compound & symmetry & system & method & remark & result \\
\hline
cyclo[CH$_2$CH$_2$CH$_2$CH$_2$CH](ads) → cyclo[CH$_2$CH$_2$CH$_2$CHCH](ads) + H(ads) over Si-terminated Mo$_3$Si (110) & - & - & rev-vdW-DF2 & this method missed its lab check & activation energy from the adsorbed reactant 1.11 eV \\
a bilayer of WSSe (S-W-Se from the bottom) on WSSe (Se-W-S from the bottom) midway between AbA BaB and AbA CbC stacking & - & sites lettered from the bottom, anions in capitals & HSE06-D3(BJ) on r2SCAN+rVV10 geometries & not checked against measurements; sensitive to the layer spacing, which this method didn't relax & ΔE$_{tot}$ w.r.t. AbA BaB stacking 30.18 meV per unit cell \\
the reaction RuO(CH3)F3* → RuOF3* + CH3* on Ru(0001) & - & - & RPBE//rev-vdW-DF2 & further bonds break past the saddle & activation energy from the adsorbed reactant 0.55 eV \\
glassy InGaZnO$_4$ & - & O atom (bonded to 2 In and 1 Ga; 3.62 Å from the defect) at interstitial H (charge +1; as a hydroxyl; nearest metals Zn at 2.4 Å, Zn at 2.5 Å, Zn at 2.6 Å, In at 2.7 Å and Zn at 2.9 Å) & r2SCAN & not checked against measurements; a learned potential made the glass; includes a lasting rearrangement of the glass; without the cell's charged background, about 0.2 eV higher per unit of positive charge; with the core hole its sign may differ & initial-state O 1s core-level binding energy shift relative to the O average in the defect-free film -0.20 eV; defect-induced initial-state shift in the O 1s binding energy of the same atom 0.11 eV \\
low quartz (SiO$_2$) & - & Li–vacancy defect pair (Li$_{i}$–v$_{Si}$), charge -2, spin 1/2, about C1 symmetry, nucleus: O with 1 Si at 1.60 Å and 1 Li at 1.89 Å, with the most spin & r2SCAN on HSE06 geometries & HSE06, which gave the structure, may spread the hole too far & nuclear quadrupole coupling constant of ¹⁷O -9.52 MHz; site spin magnetisation (Voronoi-cell integration) 0.596 electrons \\
short-circuited metal-ferroelectric-metal capacitor of P4mm KNbO$_3$(001) with NiO$_2$-terminated LaNiO$_3$(001) as the metal & - & 17 cation planes thick, ending in KO, cubic perovskite LaNiO3 strained to fit the film, abrupt single-domain model, at the interface that the polarization points away from & r2SCAN+rVV10 & not checked against measurements & distance along the interface normal from the film's last cations to the 1st electrode layer 1.94 Å; buckling of the interfacial electrode plane 0.28 Å; Bader charge per unit area of the electrode half nearer the interface 0.28 e/nm²; mean Bader charge on the outermost oxygen atoms of the film -1.05 e; signed distance from the film's outermost cation plane to its outermost oxygen atom (outward positive) -0.03 Å \\
diamond cubic Si & Fd-3m & interstitial C next to interstitial H, charge 0, spin 1/2, about C1 symmetry, nucleus: Si with 1 C at 1.91 Å and 3 Si at 2.32 to 2.44 Å, 2.77 Å from the atom with the most spin & HSE06 & the isotropic part lacks core polarization & ²⁹Si principal hyperfine coupling constant (smallest in magnitude) -39.7 MHz; intermediate-magnitude principal value of the ²⁹Si hyperfine tensor -40.8 MHz; silicon-29 hyperfine interaction along the principal axis of strongest coupling -43.2 MHz \\
CaMgSi$_2$O$_6$ with an amorphous structure & - & reaction Ca-O + H2O → Ca-OH + H-O of one molecule with one Ca-O bond, at one 2.24 Å bond picked for a low transition state, with the attacked Ca bonded to 5 O, and the leaving O to 1 Si, 1 Mg and 1 Ca at angles of 99° and 107° to the bond & transition-state theory on r2SCAN+rVV10 & not checked against measurements; a learned potential made the glass; other bonds change too; the search is unsure in glasses with a metal; the attacked bond doesn't fully break; no tunnelling or back reaction & log10(k/s⁻¹) at 400 °C, with the molecule already next to the bond 11.4; log10 of the rate in s⁻¹, normalized per bond, at the equilibrium gas loading for 1 bar and 400 °C 8.7; log10(k/s⁻¹) at 900 °C, with the molecule already next to the bond 12.1; log10 of the rate in s⁻¹, normalized per bond, at the equilibrium gas loading for 1 bar and 900 °C 7.0 \\
gas-phase reaction Ti(CH3CH(CH3)O)4 → Ti(CH3CH(CH2)O)(CH3CH(CH3)O)2 + CH3CH(CH3)OH & - & - & r2SCAN+rVV10//PBE0-D3(BJ) & not checked against measurements & 298 K enthalpy of reaction 225.6 kJ mol⁻¹ \\
rutile TiO$_2$ supercell (8 formula units) with 1 Al and 1 Ta substituting for Ti atoms & - & lowest arrangement found, (110) film at 0% biaxial strain, space group Cm, the ideal rutile cell's axes a ≤ b, single domain at 0 K and fixed strain & LDA & the same calculation in r2SCAN+rVV10 missed its lab check; for one orientation of the dopants; seems to include a switch that may be irreversible; the cell is polar, so this may be a frozen ferroelectric's response; undoped rutile TiO2 comes out much too soft & out-of-plane differential permittivity averaged over fields from −1 to +1 MV/cm 187; out-of-plane ΔP at 1 MV/cm (stiffer polarity) 11.59 μC/cm2; capacitive energy density at 1 MV/cm (E ⊥ film plane, stiffer bias direction) 5.57 J/cm³ \\
interstitial Cu solute atom in organically modified silicate glass (SiCOH) with two methyl groups to every three Si & - & Fermi level at mid-gap & r2SCAN+rVV10 on r2SCAN geometries & not checked against measurements; the glass is a bond-switching model & most stable charge state 1 e \\
bare W(110) surface & - & HfCl4 adsorbed on a full inhibitor layer of butanoic acid (bound by nPrCOOH → C4H7O* + O* + ½ H2; 4.0 per nm²), 1.48 nm² cell & transition-state theory on r2SCAN+rVV10 & not checked against measurements; with estimated vibrations & Arrhenius activation energy E$_a$,des for desorption of the intact molecule, T = 250 °C 1.26 eV; log10 of the frequency factor for molecular desorption in s⁻¹ at 250 °C 17.8; log10 of the molecular desorption rate constant in s⁻¹ at 150 °C 2.8; log10 of the molecular desorption rate constant in s⁻¹ at 250 °C 5.7; log10 of the molecular desorption rate constant in s⁻¹ at 350 °C 7.6 \\
wurtzite-structure GaN with 33.3% of its cation sites occupied by Gd & - & stress-free, one quasi-random Ga32Gd16N48 cell, lowest unconstrained path found for polarization reversal in 48 formula units & r2SCAN & not checked against measurements & ferroelectric switching energy barrier 43.6 meV per formula unit \\
4H-SiC (P63mc) with Sb on 6.25% of the Si sites (3.0×10²¹ cm⁻³) & - & periodic array of neutral dopants, site beside 4 C (quasi-cubic), at the undoped r2SCAN lattice, site symmetry 3m, no spin-orbit coupling & TASK on r2SCAN geometries & not checked against measurements; another form is close in energy, and other methods may prefer it & relative band velocity at E$_F$ (doped/undoped, with the dopant-array band-folding correction) 0.96; spectral weight retained by the unfolded band at E$_F$ 90 %; Sb band character at E$_F$ 18 %; replaced-atom character of the undoped band at the Fermi surface 4.1 % \\
cubic Y$_2$O$_3$ & Ia$\bar{3}$ & vacancy–B defect pair (VY–BY), in the lowest form on its migration path & PBEsol & a rival form or path lies close; not checked against measurements & ΔV$_{rel}$ (q = -3, E$_F$ = E$_V$) 7.2 Å³; relaxation volume ΔV$_{rel}$ of the -3 charge state, Fermi energy at the conduction band edge -5.1 Å³ \\
gas-phase dissociative electron attachment e⁻ + SbH(NHMe)2 → SbH(NHMe) + NHMe⁻ & - & - & CCSD(T)//ωB97X-D3(BJ) & not checked against measurements & thermochemical reaction threshold ΔE(0 K) 2.07 eV \\
hydrogenated amorphous silicon carbonitride (SiCN:H) with 39% H (modelled as Si36N22C28H54) & - & reaction Si-C + HF → Si-F + H-C of one molecule with one Si-C bond, at one 1.87 Å bond picked for a low transition state, with the attacked Si bonded to 4 C, and the leaving C to 1 H and 3 Si at angles of 85°, 104° and 123° to the bond & r2SCAN+rVV10 & not checked against measurements; the glass is a bond-switching model & pre-reactive complex energy relative to the separated reactants (free molecule and empty glass) -0.61 eV \\
amorphous In-Ga-O with In:Ga = 1:2 & - & O atom (bonded to 2 In and 1 Ga; 2.03 Å from the defect) at an O vacancy (charge 0; the missing O was bonded to 4 In; nearest metals In at 1.9 Å, In at 2.1 Å, In at 2.2 Å, Ga at 3.3 Å and In at 3.6 Å) & r2SCAN & such values missed their lab check; a learned potential made the glass & ¹⁷O quadrupole coupling constant (C_Q) 5.16 MHz; η (EFG) 0.52 \\
the gas-phase abstraction Ni(EtCp)2 + OH → Ni(cyclo[C(CHCH3)CHCHCHCH])(EtCp) + H2O & - & - & ωB97X-D3(BJ) & - & entropy of reaction at 298 K and 1 bar -2.8 J/(mol K); ZPE contribution to the enthalpy of reaction 2.5 kJ mol⁻¹ \\
AuCd-type MoIr & - & - & r2SCAN + Boltzmann transport & this method missed its lab check; the phonons aren't converged & electron-phonon resistivity at 673 K along [100] 26.3 μΩ cm; electron-phonon resistivity at 673 K along [010] 26.8 μΩ cm; electron-phonon resistivity at 673 K along [001] 27.0 μΩ cm; directionally averaged electron-phonon resistivity at 673 K 26.7 μΩ cm \\
amorphous Al2O3 & - & one Ne atom & transition-state theory on r2SCAN+rVV10 & not checked against measurements; a learned potential made the glass; uncertain by an order of magnitude or more; a real film may be far more permeable & median log10 gas permeability over 5 cells (mol·m⁻¹·s⁻¹·Pa⁻¹, dilute limit, 25 °C) -62.2; median log10 gas permeability over 5 cells (mol·m⁻¹·s⁻¹·Pa⁻¹, dilute limit, 200 °C) -44.4; median log10 gas permeability over 5 cells (mol·m⁻¹·s⁻¹·Pa⁻¹, dilute limit, 400 °C) -35.3 \\
CH$_3$C(CH)N* + O* → CH$_2$C(CH)N* + OH* step on the (111) surface of Mo & - & - & RPBE//rev-vdW-DF2 & - & activation barrier with respect to the separately adsorbed reactants 1.12 eV \\
Fe(110) & - & - & r2SCAN+rVV10 & - & vacuum work function 5.0 eV \\
amorphous TiO$_2$ slab with a surface OH density of 4.1 nm⁻² bearing the O-Ru(CO)$_3$(tmm·H)* species from addition of Ru(tmm)(CO)$_3$ to O-H* & - & reaction Ru(CO)3(tmm·H)* + H2 → RuH(CO)3(tmm·H)* + H* (with that H on an atom that held the fragment, and then RuC7H8O3 leaves to the gas), 1.46 nm² cell & r2SCAN+rVV10 & one patch of a glass that a learned potential made & d(H–O) of the new bond in the product 0.97 Å; d(Ru–H) of the new bond in the product 1.65 Å \\